DFT results

Calculations on SrGa2As2 (P2/m) with DFT (r2SCAN) yield an electronic permittivity by r2SCAN of 11.58.